hcp Ru (P63/mmc) (r2SCAN structure) was studied in LAK, where its Fermi velocity averaged over the Fermi surface equals 7.61 ×10⁵ m/s.

BaPd2Sb2 (I4/mmm) (r2SCAN structure) was studied in LAK (remark: without dispersion, so weakly bound layers or chains may lie too far apart), where its Fermi velocity averaged over the Fermi surface equals 7.85 ×10⁵ m/s.

Within LAK, BaCd (Pm3̄m) (crystal structure from r2SCAN) is found to have a Fermi velocity averaged over the Fermi surface of 6.76 ×10⁵ m/s.

C15 LuRh₂ (Fd3̄m) (crystal structure from r2SCAN) was studied in r2SCAN + spin-orbit coupling, where its Fermi velocity averaged over the Fermi surface equals 4.27 ×10⁵ m/s.